Q: What does r2SCAN give for the (01-12) surface of Sc4Ru3Al (R-3m) (ending in half a plane of Ru over 2 Sc)?
A: The azimuthally averaged tensile surface stress is 2.1 N/m.

Q: What does r2SCAN give for the (001) surface of YNi6Si6 (P-4b2) (ending in half a plane of Y over 2 Si)?
A: The azimuthally averaged tensile surface stress is 2.8 N/m.

Q: What does r2SCAN give for the (112) surface of SrCo2GeN (Cmcm) (ending in Co over Ge)?
A: The azimuthally averaged tensile surface stress is 0.6 N/m.

Q: What does r2SCAN give for the (100) face of orthorhombic zirconium ruthenium phosphide (outermost layer Zr, subsurface Ru)?
A: The azimuthally averaged tensile surface stress is -0.4 N/m.

Q: What does r²SCAN+rVV10 give for the (0001) face of hexagonal Sc$_2$BiSb (#194) (outermost layer half a layer of Bi, subsurface Sc)?
A: The azimuthally averaged tensile surface stress is 0.4 N/m.

Q: What does r²SCAN+rVV10 give for the (101) face of orthorhombic vanadium pentafluoride (VF$_5$) (#62) (outermost layer 3 F, subsurface V (out of VF), 2 F, 2 F, F (out of VF), VF$_2$ and F)?
A: The azimuthally averaged tensile surface stress is 0.0 N/m.

Task: estimate the r2SCAN result for the (01$\bar{1}$2) face of rhombohedral GdTi$_6$Sn$_4$ (#166) (outermost layer Sn, subsurface 2 Ti).
Answer: azimuthally averaged tensile surface stress 1.2 N/m

Task: estimate the r2SCAN result for the (103) surface of Y2Sc4Ge3O2 (I4/mmm) (ending in Ge over Sc).
Answer: azimuthally averaged tensile surface stress 1.6 N/m

Q: What does r²SCAN+rVV10 give for the (001) face of monoclinic Ga$_2$Se$_5$ (#12) (outermost layer half a layer of Se, subsurface Se and GaSe)?
A: The azimuthally averaged tensile surface stress is 0.0 N/m.

Q: What does r2SCAN give for the (101) face of tetragonal Rh$_2$TiAl (#139) (outermost layer half a layer of Ti, subsurface Rh)?
A: The azimuthally averaged tensile surface stress is 1.5 N/m.

Q: What does r²SCAN+rVV10 give for the (110) surface of LiBa2N (P42/nmc) (ending in Ba over N)?
A: The azimuthally averaged tensile surface stress is 0.1 N/m.

Task: estimate the r2SCAN result for the (110) face of tetragonal LaAg$_8$Al$_4$ (#139) (outermost layer half a layer of Al, subsurface 2 Ag).
Answer: azimuthally averaged tensile surface stress 1.0 N/m